CaAl2TiO6 (R3) / PBEsol / modulus of rigidity (Hill average) 94.99 GPa / Young's modulus (Voigt–Reuss–Hill average) 243.5 GPa / elastic stiffness c11 361.3 GPa / elastic stiffness c12 160.9 GPa / elastic stiffness c13 92.49 GPa
Ca4PBiBrCl (P2/m) / SevenNet-0+D3(BJ) (machine-learned potential) / modulus of rigidity (Hill average) 12.70 GPa / Young's modulus (Voigt–Reuss–Hill average) 33.75 GPa / highest Γ-point phonon frequency of the simulation cell 297.5 1/cm / ν_H 0.329 / polycrystalline longitudinal sound velocity 3.621 km/s / isotropic aggregate V_S 1.828 km/s
CdAg2TiS4 (I-4) / MACE-MPA-0 (machine-learned potential) / modulus of rigidity (Hill average) 13.29 GPa / Young's modulus (Voigt–Reuss–Hill average) 36.39 GPa / elastic stiffness c11 55.60 GPa / elastic stiffness c12 40.05 GPa / elastic stiffness c13 42.37 GPa / elastic stiffness c33 57.53 GPa
barium molybdate(VI) (Cmcm) / LDA / modulus of rigidity (Hill average) 14.54 GPa / Young's modulus (Voigt–Reuss–Hill average) 39.52 GPa / ν_H 0.359 / polycrystalline longitudinal sound velocity 3.780 km/s / isotropic aggregate V_S 1.774 km/s
AgAlO₈Te₂ (C2/m) / PBEsol / modulus of rigidity (Hill average) 19.67 GPa / Young's modulus (Voigt–Reuss–Hill average) 49.68 GPa / ν_H 0.263 / polycrystalline longitudinal sound velocity 3.509 km/s / isotropic aggregate V_S 1.990 km/s
K3Ta2SbO9 (P-3m1) / PBEsol / modulus of rigidity (Hill average) 124.7 GPa / Young's modulus (Voigt–Reuss–Hill average) 306.6 GPa / elastic stiffness c11 346.5 GPa / elastic stiffness c12 98.07 GPa / elastic stiffness c13 121.3 GPa
CGa₂NV₄ (P3̄m1) / PBEsol / modulus of rigidity (Hill average) 126.8 GPa / Young's modulus (Voigt–Reuss–Hill average) 312.2 GPa / elastic stiffness c11 339.8 GPa / elastic stiffness c12 82.15 GPa / elastic stiffness c13 143.2 GPa / elastic stiffness c33 329.6 GPa
HfNi₂P₂ (P3̄m1) / r2SCAN / modulus of rigidity (Hill average) 73.60 GPa / Young's modulus (Voigt–Reuss–Hill average) 194.0 GPa / elastic stiffness c11 273.3 GPa / elastic stiffness c12 109.2 GPa / elastic stiffness c13 139.5 GPa / elastic stiffness c33 276.5 GPa
NiPd₂V (P4/mmm) / SevenNet-l3i5 (machine-learned potential) / modulus of rigidity (Hill average) 47.52 GPa / Young's modulus (Voigt–Reuss–Hill average) 131.0 GPa / elastic stiffness c11 277.6 GPa / elastic stiffness c12 132.1 GPa / elastic stiffness c13 149.7 GPa / elastic stiffness c33 208.2 GPa
NbRu3Si2 (P4/mmm) / PET-OMat-S (machine-learned potential) / modulus of rigidity (Hill average) 85.67 GPa / Young's modulus (Voigt–Reuss–Hill average) 229.2 GPa / elastic stiffness c11 386.0 GPa / elastic stiffness c12 127.2 GPa / elastic stiffness c13 190.8 GPa / elastic stiffness c33 325.4 GPa
Bi₄La₄Ni₃Pt (P4̄3m) / MACE-MPA-0 (machine-learned potential) / modulus of rigidity (Hill average) 39.86 GPa / Young's modulus (Voigt–Reuss–Hill average) 103.4 GPa / highest Γ-point phonon frequency of the simulation cell 134.3 1/cm / ΔH_mix relative to LaNiBi (F4̄3m) and LaPtBi (F4̄3m) 7.192 meV/atom / ν_H 0.297 / polycrystalline longitudinal sound velocity 3.838 km/s
CGe₃ (P3̄m1) / PET-OMAD-S (machine-learned potential) / modulus of rigidity (Hill average) 51.43 GPa / Young's modulus (Voigt–Reuss–Hill average) 130.6 GPa / elastic stiffness c11 149.5 GPa / elastic stiffness c12 57.31 GPa / elastic stiffness c13 57.99 GPa / elastic stiffness c33 218.1 GPa
disodium hexafluorotitanate (P3̄1m) / PBEsol / modulus of rigidity (Hill average) 24.31 GPa / Young's modulus (Voigt–Reuss–Hill average) 61.63 GPa / elastic stiffness c11 69.78 GPa / elastic stiffness c12 25.49 GPa / elastic stiffness c13 33.05 GPa
Al2Cl2IBr3 (P1) / MACE-MPA-0+D3(BJ) (machine-learned potential) / modulus of rigidity (Hill average) 9.51 GPa / Young's modulus (Voigt–Reuss–Hill average) 24.19 GPa / highest Γ-point phonon frequency of the simulation cell 391.0 1/cm / ΔH_mix relative to AlClBr₂ (P1) and AlClI₂ (P1) 4.946 meV/atom / ν_H 0.272
AgAsNa₂S₄ (I4̄) / MACE-MPA-0 (machine-learned potential) / modulus of rigidity (Hill average) 9.58 GPa / Young's modulus (Voigt–Reuss–Hill average) 25.65 GPa / elastic stiffness c11 47.28 GPa / elastic stiffness c12 21.10 GPa / elastic stiffness c13 18.71 GPa / elastic stiffness c33 31.92 GPa
Al₄Ga₂Sr (Cmmm) / PET-OMAD-S (machine-learned potential) / modulus of rigidity (Hill average) 20.20 GPa / Young's modulus (Voigt–Reuss–Hill average) 54.32 GPa / ν_H 0.345 / polycrystalline longitudinal sound velocity 4.570 km/s / isotropic aggregate V_S 2.225 km/s / θ_D from elastic constants 276.6 K